Q: What does GGA-PBEsol give for a (112̄0) slab of rhombohedral BAlAsSb (R3m) (7.7 Å film)?
A: The surface energy σ is 0.84 J m⁻².

Task: estimate the GGA-PBEsol result for the (110) surface of B2 NiMn (Pm-3m) (12.2 Å film).
Answer: surface energy σ 2.04 J m⁻²

Q: What does SevenNet-l3i5 (machine-learned potential) give for the (11-20) surface of PbSiC2 (P63mc) (8.5 Å film)?
A: The surface energy σ is 0.84 J m⁻².

Q: What does GGA-PBEsol give for the (110) surface of LiSc2Pt (Fm-3m) (6.9 Å film)?
A: The surface energy σ is 1.38 J m⁻².

Q: What does LDA give for a (112̄0) slab of rhombohedral AlGaO₃ (R3c) (9.7 Å film)?
A: The surface energy σ is 2.06 J m⁻².

Task: estimate the GGA-PBEsol result for a (112̄0) slab of hexagonal Ba₂Li₂CS (P6̄m2) (6.2 Å film).
Answer: surface energy σ 0.59 J m⁻²

Task: estimate the GGA-PBE result for a (010) slab of orthorhombic BaSrCuO₃ (Imm2) (6.0 Å film).
Answer: surface energy σ 1.05 J m⁻²

Q: What does GGA-PBEsol give for a (112̄0) slab of trigonal TiNbCN (P3m1) (5.9 Å film)?
A: The surface energy σ is 2.65 J m⁻².

Q: What does PET-OMat-S (machine-learned potential) give for a (001) slab of AuCd-type MoPt (14.7 Å film)?
A: The surface energy σ is 2.02 J m⁻².

Q: What does MACE-MPA-0 (machine-learned potential) give for the (010) surface of HfTiSi2 (Pmc21) (10.2 Å film)?
A: The surface energy σ is 2.24 J m⁻².

Task: estimate the GGA-PBE result for a (112̄0) slab of rhombohedral ZrNbC₂ (R3̄m) (8.1 Å film).
Answer: surface energy σ 3.07 J m⁻²

Q: What does PET-MAD-S 1.6+D3(BJ) (machine-learned potential) give for a (112̄0) slab of trigonal In₃PAsSb (P3m1) (6.6 Å film)?
A: The surface energy σ is 0.69 J m⁻².

Q: What does revPBE give for the (010) surface of MoP2 (Cmc21) (22.3 Å film) (remark: doubtful: it includes the strain energy of another functional's geometry)?
A: The surface energy σ is 1.11 J m⁻².

Q: What does MACE-MPA-0 (machine-learned potential) give for a (100) slab of tetragonal Zr₂Ni₂In (P4/mbm) (10.7 Å film)?
A: The surface energy σ is 1.71 J m⁻².

Task: estimate the GGA-PBE result for a (110) slab of zinc blende gallium bismide (6.8 Å film).
Answer: surface energy σ 0.33 J m⁻²

Q: What does r²SCAN give for a (112̄0) slab of trigonal Ge₂SiC (P3m1) (8.8 Å film)?
A: The surface energy σ is 0.73 J m⁻².

Q: What does rev-vdW-DF2 give for a (010) slab of orthorhombic ordered Ga₀.₂Al₀.₈Sb (Imm2) (10.9 Å film) (remark: doubtful: it includes the strain energy of another functional's geometry)?
A: The surface energy σ is 0.67 J m⁻².

Task: estimate the r2SCAN+D3(BJ) result for a (100) slab of orthorhombic ordered Ga₀.₅Al₀.₅ (Aem2) (13.7 Å film) (remark: doubtful: it includes the strain energy of another functional's geometry).
Answer: surface energy σ 1.04 J m⁻²

Q: What does r²SCAN give for a (112̄0) slab of rhombohedral GaAlNAs (R3m) (3.6 Å film)?
A: The surface energy σ is 0.25 J m⁻².

Q: What does GGA-PBEsol give for a (112̄0) slab of trigonal Li₂F (P3̄m1) (5.8 Å film)?
A: The surface energy σ is 0.60 J m⁻².

Q: What does PET-OMAD-S (machine-learned potential) give for the (001) surface of NiO (Fm-3m) (12.3 Å film)?
A: The surface energy σ is 0.47 J m⁻².

Task: estimate the GGA-PBE result for a (112̄0) slab of trigonal lithium metaniobate (5.1 Å film) (remark: doubtful: it includes the strain energy of another functional's geometry).
Answer: surface energy σ 0.76 J m⁻²

Task: estimate the PET-OMAD-S (machine-learned potential) result for a (101̄0) slab of rhombohedral TiNbC₂ (R3̄m) (4.5 Å film).
Answer: surface energy σ 4.11 J m⁻²

Q: What does SevenNet-l3i5+D3(BJ) (machine-learned potential) give for the (11-20) surface of MgSiO3 (R3c) (7.3 Å film)?
A: The surface energy σ is 1.47 J m⁻².